Simulation summary

Q: What does PBEsol on rescaled r²SCAN geometries give for cleavage through a sheet of Al on Ir sites in the (111) plane of Ir in Fm-3m (3.91 Al per nm² or 1 per 4 primitive cells of the plane, neutral cell, cut between atomic planes 2.22 Å apart) (remark: not checked against measurements)?
A: The change in rigid work of separation per Al atom relative to the pure crystal is -0.08 eV, the maximum traction under rigid separation (estimated at the r2SCAN peak-traction opening) is 42.7 GPa and the peak traction change Δσ$_{max}$/σ$_{max}$,0 relative to the pure crystal (estimated at the r²SCAN peak opening) is -4.5 %.

Task: estimate the r²SCAN+rVV10 on r²SCAN geometries result for decohesion at a (100) layer of aluminum atoms substituting for copper in cubic Cu in Fm$\bar{3}$m (1 Al per 4 primitive in-plane unit cells (planar density 3.92 × 10¹⁴ cm⁻²), electrically neutral cell, fracture plane between layers initially 1.79 Å apart) (remark: not checked against measurements).
Answer: change in rigid work of separation per Al atom relative to the pure crystal -0.13 eV, maximum traction under rigid separation (estimated at the r2SCAN peak-traction opening) 24.8 GPa and peak traction change Δσ$_{max}$/σ$_{max}$,0 relative to the pure crystal (estimated at the r²SCAN peak opening) -1.7 %